With HSE, we obtain for the complex formed by a substitutional Ge impurity at the Ga site and a Ga vacancy in monoclinic gallium oxide (lowest-energy structure on the migration pathway) (remark: not checked against measurements) a trace of the relaxation volume tensor for q = -2, E_F at the VBM of 0.3 Å3 and a ΔV_rel (q = -2, E_F = E_C) of -14.5 Å3.